Computed values

thallium zirconium fluoride (Tl₂ZrF₆) in P3̄m1, pressurized to 2.5 GPa
functional: TPSSh
calculated min. direct gap: 5.856 eV

Sr₃Ca₃GeS₈ in R3̄m
functional: HSE
calculated min. direct gap: 1.548 eV

ordered Sc₀.₅In₀.₅N in Amm2
functional: optB88-vdW
calculated min. direct gap: 1.079 eV

M-type LuTaO₄
functional: vdW-DF
calculated min. direct gap: 4.261 eV